DFT results

isolated neutral N–Mo atom pair, energies in the center-of-mass system, collision at zero impact parameter, lowest state found; scalar-relativistic ωB97M-V (remark: not checked against measurements); distance of closest approach at 1000 eV 0.4194 angstrom; distance of closest approach at 3000 eV 0.2721 angstrom
an isolated pair of neutral Br and Ag atoms, lowest electronic state found, head-on collision, by centre-of-mass energy; scalar-relativistic CCSD(T) (remark: not checked against measurements); distance of closest approach at 1 eV 1.841 angstrom; distance of closest approach at 3 eV 1.760 angstrom; distance of closest approach at 10 eV 1.597 angstrom; distance of closest approach at 30 eV 1.385 angstrom; distance of closest approach at 100 eV 1.126 angstrom; distance of closest approach at 300 eV 0.900 angstrom